DFT results

## InGaZnO4 (amorphous), O atom (neighbours Zn at 1.99 Å (which has 4 O), In at 2.15 Å (4 O), In at 2.18 Å (5 O), In at 2.34 Å (6 O); 1.94 Å from the defect) at an O vacancy (charge +2; the missing O was bonded to 2 In and 2 Zn; nearest metals Zn at 2.0 Å, In at 2.2 Å, In at 2.5 Å, Zn at 2.6 Å and Ga at 3.1 Å)
HSE06 ΔSCF on r2SCAN geometries results
remark: not checked against measurements; a learned potential made the glass; includes a lasting rearrangement of the glass; without the cell's charged background, about 0.2 eV higher per unit of positive charge
O 1s core-level binding energy shift relative to the O average in the defect-free film: 0.35 eV